| crystal | space group | method | remark | energy of mixing from Cd2V2O7 and Zn2V2O7 in the C2/m structure [meV/atom] |
|---|---|---|---|---|
| V2CdZnO7 | #5 | PBEsol | doubtful: the cell and its end members may not have kept one structure | 7.514 |